formula; system; theory; remark; result
β-Si3N4(0001) with 6.0 NH2 and 6.0 NH per nm²; "F atom (in F5H5HfN3W; bonded to W) of the adsorbed product of the step Hf-N-H* + WF6 → Hf-N-WF5* + HF (earlier: HfCl4 binds at N-H and loses Cl as HCl, then NH3 replaces the grafted group's Cl with NH2, releasing HCl (three times)), coverage 0.67 per nm²"; PBEsol ΔSCF on r2SCAN+rVV10 geometries; "its lab check passed, but had no case like this; the product may have lower forms"; core-level F 1s binding energy (from the vacuum level of the adsorbate-free surface, calibrated to one measured line) 687.66 eV
bare TiSi2(001) in the C54 phase; "reaction Ru(acac)2(CO)2 → Ru(acac)(CO)2* + acac* (with further changes of bonds; Ru(acac)2(CO)2 = bis(acetylacetonato)dicarbonylruthenium), 1.57 nm² slab cell, gas phase at 10 Pa"; transition-state theory on optB88-vdW//r2SCAN+rVV10; "r2SCAN+rVV10 missed its lab check on sticking probabilities; a higher saddle may lie on the way; a lower, reacted state exists; crowded by its periodic images; includes a rearrangement of the surface; its electronic state is in doubt; other bonds change too; the adsorbed molecule has a nearly broken bond; the product can fall back, so it assumes a further step that takes 1 s; the slab has a lower form"; "log10 of the net rate per site in s⁻¹, ignoring competing reactions (150 °C) -0.7; log10 of the net rate per site in s⁻¹, ignoring competing reactions (250 °C) -0.4; log10 of the net rate per site in s⁻¹, ignoring competing reactions (350 °C) -0.3; log10 of the net rate per site in s⁻¹, ignoring competing reactions (450 °C) -0.1"
the gas-phase dissociative ionization e⁻ + Ta(NtBu)(NH2)3 → Ta(NH2)3⁺ + NtBu + 2 e⁻; -; ωB97M-V//ωB97X-D3(BJ); not checked against measurements; thermochemical threshold energy at 0 K 11.69 eV
hydroxylated monoclinic ZrO2(-111), with 4.5 bridging OH per nm², carrying the product of O-H* + Ru(tmm)(CO)3 → O-Ru(CO)3(tmm·H)*; reaction Ru(CO)3(tmm·H)* + H2 → Ru(CO)2(tmm·H)(H2)* + CO, 1.33 nm² cell, gas at 10 Pa; transition-state theory on optB88-vdW//r2SCAN+rVV10; "not checked against measurements; a lower path may exist; the ligand could probably leave far faster unaided"; "log10 of the net rate per site in s⁻¹, ignoring competing reactions (150 °C) -7.0; log10 of the net rate per site in s⁻¹, ignoring competing reactions (250 °C) -4.5; log10 of the net rate per site in s⁻¹, ignoring competing reactions (350 °C) -2.8; log10 of the net rate per site in s⁻¹, ignoring competing reactions (450 °C) -1.7"
the reaction CH3CH2CHC* → CH3CHCHC* + H* on Ru(10-11); -; rev-vdW-DF2; not checked against measurements; reaction energy (each species adsorbed separately) -0.50 eV
layered hexagonal (held flat) AlN with Sr on 4.17% of the cation sites and Sn on 4.17% of the cation sites; stress-free, one quasi-random Al44Sr2Sn2N48 cell; r2SCAN+rVV10; -; "effective coordination number of N 4.3; mean bond length of N 1.957 Å"
amorphous multicomponent oxide with In, Ga and Zn cations in a mole ratio of 4:1:1; O atom (neighbours Zn at 1.92 Å (which has 4 O), In at 2.16 Å (6 O), In at 2.17 Å (6 O), In at 2.24 Å (5 O)), pristine structure from quench run 4; r2SCAN ΔSCF; "not checked against measurements; a learned potential made the glass"; core-level O 1s binding-energy shift (relative to its element's mean in the defect-free film) 0.06 eV
ZnO (wurtzite), Mg content 50% of cation sites; (0001)-oriented film at +2% biaxial strain, single Zn24Mg24O48 special quasirandom structure; DFT (r2SCAN); not checked against measurements; longitudinal sound speed along c at open circuit 6.54 km/s